Computed values

At the r²SCAN level, orthorhombic RbLiO (Pnma) shows a density of 3.56 g/cm³, an energy above competing phases of 0 meV/atom and a cohesive energy of 3.24 eV/atom. According to r2SCAN+rVV10, orthorhombic Ac3GaN4 (Pnma) has a density of 9.62 g/cm³, an energy above competing phases of 137 meV/atom and a cohesive energy of 5.34 eV/atom. At the r²SCAN level, rhombohedral KScTe2 (R-3m) shows a density of 4.32 g/cm³, an energy above competing phases of -70 meV/atom and a cohesive energy of 3.84 eV/atom. According to r²SCAN, tetragonal ZrMnSi (P4/nmm) has a density of 5.94 g/cm³, an energy above competing phases of 45 meV/atom, a cohesive energy of 5.25 eV/atom and a states at Fermi level of 0.50 per eV per atom. At the r2SCAN+rVV10 level, Sr2SnSe3 (C2/m) shows a density of 4.98 g/cm³, an energy above competing phases of 49 meV/atom and a cohesive energy of 4.28 eV/atom. According to r2SCAN+rVV10, Zr2O3Te (Pca21) has a density of 6.33 g/cm³ and a cohesive energy of 6.92 eV/atom. At the r2SCAN+rVV10 level, rhombohedral Ti2Nb4Cd4Al2C3 (R-3m) shows a density of 7.11 g/cm³, an energy above competing phases of -7 meV/atom, a cohesive energy of 5.38 eV/atom and a states at Fermi level of 0.32 per eV per atom. According to r²SCAN, orthorhombic Ba2In2O5 (Pbam) has a density of 6.59 g/cm³, an energy above competing phases of 17 meV/atom and a cohesive energy of 4.87 eV/atom. According to r²SCAN, monoclinic CuGeSiP3 (Cc) has a density of 3.86 g/cm³, an energy above competing phases of 0 meV/atom and a cohesive energy of 3.97 eV/atom. According to r²SCAN, 1T-CrSe2 has a density of 5.57 g/cm³, an energy above competing phases of 53 meV/atom, a cohesive energy of 3.49 eV/atom and a states at Fermi level of 0.51 per eV per atom. At the PBEsol level, orthorhombic Rb5Al4Si4 (Cmmm) shows a density of 2.09 g/cm³, an energy above competing phases of 23 meV/atom and a states at Fermi level of 0.32 per eV per atom. When Ni2B (CuAl2 type, I4/mcm) is measured, the density is 7.9 g/cm³. At the r²SCAN level, cubic Ni2B (Fm-3m) shows a density of 7.62 g/cm³, an energy above competing phases of 38 meV/atom, a cohesive energy of 5.42 eV/atom and a states at Fermi level of 0.40 per eV per atom.